Calculated properties

CsRbSnI6 (F-43m, #216) by BLYP -> maximum zone-centre vibrational frequency of the computational cell 135.3 cm^-1
VZr2NbO8 (I-4, #82) by MACE-MPA-0 (machine-learned potential) -> maximum zone-centre vibrational frequency of the computational cell 753.7 cm^-1
Al2AsP (P-4m2) by GGA-PBE -> maximum zone-centre vibrational frequency of the computational cell 402.7 cm^-1, ΔH_mix relative to AlAs (F-43m) and AlP (F-43m) 8.097 meV per atom
Sn3PbTe4 (Pm-3m, #221) by GGA-PBE -> maximum zone-centre vibrational frequency of the computational cell 81.98 cm^-1
Sr3Zr2NbO9 (P-3m1, #164) by SevenNet-l3i5 (machine-learned potential) -> maximum zone-centre vibrational frequency of the computational cell 768.3 cm^-1
Cs2AgInCl2F4 (I4/mmm, #139) by PET-MAD-S 1.6 (machine-learned potential) -> maximum zone-centre vibrational frequency of the computational cell 449.8 cm^-1
YSc2Al2N5 (C2/m) by SevenNet-0 (machine-learned potential) -> maximum zone-centre vibrational frequency of the computational cell 617.4 cm^-1
zinc-blende gallium nitride (F-43m, #216) by GGA-PBEsol -> maximum zone-centre vibrational frequency of the computational cell 668.2 cm^-1
ordered Pb2Hf0.5Zr0.5SnO6 (Amm2, #38) by SevenNet-l3i5 (machine-learned potential) -> maximum zone-centre vibrational frequency of the computational cell 776.7 cm^-1
ordered Ta1.5Nb1.5C2P (R32, #155) by PET-OMat-S (machine-learned potential) -> maximum zone-centre vibrational frequency of the computational cell 687.1 cm^-1
ScTaPb4 (F222, #22) by PET-OMAD-S (machine-learned potential) -> maximum zone-centre vibrational frequency of the computational cell 216.7 cm^-1
ordered Zr0.5Ti0.5O2 (Pmc21, #26) by GGA-PBEsol -> maximum zone-centre vibrational frequency of the computational cell 967.9 cm^-1
TiGe3O8 (Immm, #71) by GGA-PBE -> maximum zone-centre vibrational frequency of the computational cell 795.0 cm^-1
SiGeC2 (P-4m2) by GGA-PBE -> maximum zone-centre vibrational frequency of the computational cell 776.0 cm^-1, ΔH_mix relative to SiC (F-43m) and GeC (F-43m) 8.605 meV per atom
Y3BiO4S2 (Amm2, #38) by GGA-PBEsol -> maximum zone-centre vibrational frequency of the computational cell 607.9 cm^-1
ordered Al0.5Ga0.5P (P-4m2, #115) by GGA-PBEsol -> maximum zone-centre vibrational frequency of the computational cell 433.8 cm^-1, ΔH_mix relative to GaP (F-43m) and AlP (F-43m) 4.204 meV per atom